## bixbyite In$_{2}$O$_{3}$ (Ia$\bar{3}$, no. 206), In vacancy neighboring the H interstitial, charge -1, spin 1/2, on the In site with 6 O at a mean 2.19 Å, about C1 symmetry, nucleus: In with 6 O at 2.13 to 2.25 Å, 2.25 Å from the atom with the most spin
DD-PBE0 on HSE06 geometries results
remark: this charge is never the stable one; the isotropic part lacks core polarization
isotropic ¹¹⁵In hyperfine coupling a: -65.8 MHz
axial ¹¹⁵In hyperfine coupling b (A∥ = a + 2b): -2.39 MHz